V2CN (P4/mmm) was studied in MACE-MPA-0 (machine-learned potential), where its formation energy equals -0.74 eV per atom.
Al2Ga3BN6 (P3m1, no. 156) was studied in PET-OMat-S (machine-learned potential), where its bulk modulus equals 195 GPa.
The (11-20) face of ordered Ga0.5Al0.5P0.5Sb0.5 (R3m, no. 160) (4.1 Å film) was studied in HSE06@PBE, where its ionization energy equals 5.73 eV.
Within r²SCAN, the (100) face of HfSiO4 (P-421m, no. 113) (6.7 Å film) is found to have a surface energy of 0.82 J/m².
ZrTi2N3 (I4/mmm) was studied in LDA, where its density of states within about 0.2 eV of the Fermi level equals 0.369 states/eV per atom.
The (10-10) face of MgCdZnTe3 (P63mc, no. 186) (11.6 Å film) was studied in GGA-PBEsol, where its electron affinity equals 3.77 eV.
A neutral Zn vacancy in MgZnO2 (R-3m) (52-atom cell) was studied in GGA-PBEsol, where its mean outward shift of the defect site's first shell of neighbours equals 0.129 Å and its largest shift of a host atom equals 0.130 Å.
Within GGA-PBEsol, the (010) face of YAlGe (Cmcm, no. 63) (10.3 Å film) is found to have a surface energy of 1.42 J/m².